Al5GaP6 (space group P31m) (+1.6% biaxial strain in the (0001) plane, other dimensions held) was studied in PBE, where its average distance from each atom to its closest neighbor equals 2.406 Å, its shortest P nearest-neighbour distance equals 2.406 Å and its longest P bond length in the first coordination shell equals 2.419 Å.
Within PBE, a sheet of InSbSeTe2 (+3% biaxial strain in its plane) is found to have an average distance from each atom to its closest neighbor of 2.953 Å, a thickness d from the bottommost to the topmost atom of 6.743 Å, a shortest Se nearest-neighbour distance of 2.868 Å and a longest Se bond length in the first coordination shell of 2.868 Å.